Hf2 Ni1 Si4 Ta1 (space group Pm) / DFT (PBE) / average nearest-neighbor distance at the 8-coordinate Ta site 2.676 Å
TaW4 (space group C2/m) / DFT (PBEsol) / average nearest-neighbor distance at the 8-coordinate Ta site 2.760 Å